Simulation summary

| compound | system | method | remark | formation energy of absorbed chlorine from HCl(g) with ½ H2(g) as byproduct (negative means exothermic) [eV] | energy with respect to surface-adsorbed Cl [eV] |
|---|---|---|---|---|---|
| Mo(100) with subsurface interstitial Cl | 1.3 Cl atoms/nm², most stable site 2.15 to 4.3 Å deep | BEEF-vdW on rescaled rev-vdW-DF2 geometries | the same calculation in rev-vdW-DF2 missed its lab check on pure metals; metastable, as a structure with a displaced host atom lies over 1 eV lower | 6.56 | 8.73 |